DFT results

compound & space group & functional & remark & formation energy per atom [eV per atom] \\
\hline
ordered GeS$_{0.5}$Se$_{0.5}$ & #166 & PW91 & - & -0.3 \\
C$_{6}$Hf$_{2}$Ta$_{3}$W & #8 & optB88-vdW & doubtful: it includes the strain energy of another functional's geometry & -0.7 \\